Calculated properties

| formula | symmetry | case | theory | remark | result |
|---|---|---|---|---|---|
| cubic CoSi2 | Fm-3m | migration of the B interstitial, lowest-energy state has B occupying a Co site with that Co displaced, partial pressures of B2H6 and H2 both 1 bar, assuming dilute solution and no compound | r²SCAN + harmonic transition-state theory | not checked against measurements; the lowest interstitial has a host atom off its site, which may take a high barrier to reach; in the undisturbed crystal it would dissolve less, bind to vacancies much more strongly and perhaps move faster; reaching this path from the most stable site may cost more | log10 P (permeability in atoms/m/s, T = 100 °C) -14.2 |
| cubic InAl3P4 | P-43m | Li substitutional on Al, atomically ordered alloy, growth limit most favourable to defect formation, lithium and aluminum chemical potentials of -1.19 and -1.38 eV, respectively, measured from the elements | r²SCAN with HSE06 band edges + a polaron self-interaction correction | not checked against measurements | defect formation energy ΔHD,q (q = -1, EF = EV) 3.17 eV |